formula; symmetry; functional; remark; energy of mixing from VCr2AlO6 and VMn2AlO6 in the R3 structure [meV/atom]
AlCrMnVO₆; R3; r2SCAN meta-GGA; doubtful: it includes the strain energy of another functional's geometry; 5.969